First-principles data

crystal  symmetry  case  method  remark  electron affinity [eV]
lithium zirconium oxide (Li<sub>2</sub>ZrO<sub>3</sub>)  No. 65  (010) surface plane, 14.2 Å thick layer  DFT (PBEsol)  -  2.36
(110)-oriented Tl<sub>2</sub>S<sub>2</sub>Te surface  No. 36  17.8 Å thick layer  DFT (LDA)  -  3.99
(100)-oriented HgP<sub>2</sub> surface  No. 33  19.6 Å thick layer  DFT (r2SCAN)  -  3.49
(110)-oriented BaSrSi surface  No. 216  13.6 Å thick layer  hybrid DFT (HSE06)  -  2.47
(11-20)-oriented ordered ZnS<sub>0.25</sub>Se<sub>0.75</sub> surface  No. 156  7.9 Å thick layer  DFT (PBEsol)  -  3.64
(11-20)-oriented ordered Ga<sub>0.4</sub>Al<sub>0.6</sub>P surface  No. 160  3.9 Å thick layer  DFT (r2SCAN)  -  3.66
MgCu2SiSSe3  Cm  (010) surface, 11.9 Å film  DFT (PBEsol)  -  3.97
Pt<sub>3</sub>TeS<sub>5</sub>  -  2D slab  hybrid DFT (HSE06)  doubtful  3.98
(100)-oriented InAl<sub>2</sub>NP<sub>2</sub> surface  No. 119  9.4 Å thick layer  TASK  -  3.53
(100)-oriented H<sub>2</sub>MnOCl<sub>2</sub> surface  No. 62  8.9 Å thick layer  HSE12  -  2.12
(11-20)-oriented AlBAs<sub>2</sub> surface  No. 160  3.7 Å thick layer  DFT (LDA)  -  4.55
(100)-oriented orthorhombic CaVO<sub>3</sub> surface  -  10.6 Å thick layer  hybrid DFT (HSE06)  doubtful  3.97
LiCl2  P-1  (100) surface, 10.5 Å film  BLYP+D3  -  4.08
Bi2InO4F  C2/m  (010) surface, 8.5 Å film  r²SCAN+D3(BJ)  -  3.75
(010)-oriented Pb<sub>5</sub>SSe<sub>2</sub>Te<sub>2</sub> surface  No. 12  6.6 Å thick layer  HSEsol  -  4.34
Rb2NaLaF6  I4/m  (100) surface, 12.7 Å film  DFT (PBEsol)  -  1.66
scandium sesquitelluride (Sc<sub>2</sub>Te<sub>3</sub>)  No. 11  (010) surface plane, 10.1 Å thick layer  DFT (PBEsol)  -  4.55
Pt2S3Se  P2/m  sheet, 2 layers  rMS-RPBEl  -  4.40
thallium manganese trichloride (TlMnCl<sub>3</sub>)  No. 62  (001) surface plane, 7.2 Å thick layer  HSE12s  -  2.69
Pb<sub>2</sub>SnS<sub>3</sub>  -  (100)-oriented film, ~8 Å slab cut parallel to the {110} planes of the cubic parent structure  vdW-DF3-opt1  -  3.65
calcium diiodide (CaI<sub>2</sub>)  No. 166  2D slab, 2 monolayers  rVV10  -  3.13
(311)-oriented fluorite calcium difluoride surface  -  16.3 Å thick layer  r²SCAN+D4  -  1.06
cobalt(II) pyrovanadate (Co<sub>2</sub>V<sub>2</sub>O<sub>7</sub>)  No. 12  (110) surface plane, 9.8 Å thick layer  DFT (r2SCAN)  -  5.25
(010)-oriented Fr<sub>2</sub>Tl<sub>3</sub>I<sub>5</sub> surface  No. 12  10.1 Å thick layer  r²SCAN+D3(BJ)-ATM  -  1.58
Th2S2SeH2  -  Ce substituting for Th in a sheet, 25% Ce  hybrid DFT (HSE06)  doubtful  5.75
(001)-oriented Ca<sub>3</sub>VN<sub>3</sub> surface  No. 63  7.5 Å thick layer  hybrid DFT (HSE06)  -  2.60
(11-20)-oriented CaZnSbH surface  No. 160  8.6 Å thick layer  BLYP+D3(BJ)  -  2.47
(11-20)-oriented BaCaZn<sub>2</sub>Sn<sub>2</sub> surface  No. 164  4.7 Å thick layer  hybrid DFT (HSE06)  doubtful  2.97
(010)-oriented BaCuBiSe<sub>3</sub> surface  No. 11  10.4 Å thick layer  r²SCAN+SOC  -  3.66
(11-20)-oriented LiCrSe<sub>2</sub> surface  No. 166  11.0 Å thick layer  r²SCAN+rVV10  -  4.84
Ag2HgSiS3Se  Cm  (010) surface, 11.8 Å film  SCAN+rVV10  -  4.95
ScTlGeCl<sub>6</sub>  -  (11-20)-oriented film, ~10 Å thick, indexed on the ordered crystal's axes, outermost Cl replaced by Br  N12-SX  -  2.99